Simulation summary

formula & space group & case & theory & remark & result \\
\hline
iron germanide & #12 & - & r²SCAN+DMFT at 600 K with a fixed double counting, paramagnetic, with an assumed rate for phonons & - & ρ_DMFT(600 K) 127 μΩ cm \\
Fe4Co8GaSi3 & R-3m & - & r²SCAN+DMFT at 600 K with a fixed double counting, paramagnetic, with an assumed rate for phonons & - & ρ_DMFT(600 K) 171 μΩ cm; DMFT Seebeck coefficient at 600 K -39.3 μV/K \\
Fe5Co4 & I4/mmm & - & r²SCAN+DMFT at 600 K with a fixed double counting, paramagnetic, with an assumed rate for phonons & - & ρ_DMFT(600 K) 68 μΩ cm; DMFT Seebeck coefficient at 600 K -2.6 μV/K \\
Fe7Pt6 & #166 & - & r²SCAN+DMFT at 600 K with a fixed double counting, paramagnetic, with an assumed rate for phonons & - & ρ_DMFT(600 K) 90 μΩ cm; paramagnetic DMFT Seebeck coefficient at 600 K 2 μV/K \\
Fe5Ga2Si & #123 & double counting: fixed, bands: r2scan, kelvin: 600 & r²SCAN+DMFT at 600 K with a fixed double counting, paramagnetic, with an assumed rate for phonons & - & ρ_DMFT(600 K) 137 μΩ cm \\
hexagonal Mn5Si3 & #193 & - & r²SCAN+DMFT at 600 K with a fixed double counting, paramagnetic, with an assumed rate for phonons & - & ρ_DMFT(600 K) 153 μΩ cm \\
theta-Fe4Al13 & - & - & r²SCAN+DMFT at 600 K with a fixed double counting, paramagnetic, with an assumed rate for phonons & with mostly assumed scattering & ρ_DMFT(600 K) 234 μΩ cm; paramagnetic DMFT Seebeck coefficient at 600 K -18 μV/K \\
CaMnSb2 & #129 & - & r²SCAN+DMFT at 600 K with a fixed double counting, paramagnetic, with an assumed rate for phonons & with mostly assumed scattering & ρ_DMFT(600 K) 42 μΩ cm; DMFT Seebeck coefficient at 600 K 0.0 μV/K \\
Y2Ru2O7 & Fd-3m & double counting: following, bands: r2scan, kelvin: 600 & r²SCAN+DMFT at 600 K, paramagnetic, with an assumed rate for phonons & - & ρ_DMFT(600 K) 1006 μΩ cm; DMFT Seebeck coefficient at 600 K 11.9 μV/K \\
Ba3InRu2O9 & P63/mmc & - & r²SCAN+DMFT at 600 K, paramagnetic, with an assumed rate for phonons & - & ρ_DMFT(600 K) 2380 μΩ cm \\
Fe6Ga2B & #189 & - & r²SCAN+DMFT at 600 K with a fixed double counting, paramagnetic, with an assumed rate for phonons & - & ρ_DMFT(600 K) 135 μΩ cm; paramagnetic DMFT Seebeck coefficient at 600 K -4 μV/K \\
ZrAl3-type MnPd3 & - & - & r²SCAN+DMFT at 600 K with a fixed double counting, paramagnetic, with an assumed rate for phonons & with mostly assumed scattering & ρ_DMFT(600 K) 59 μΩ cm; DMFT Seebeck coefficient at 600 K 6.7 μV/K \\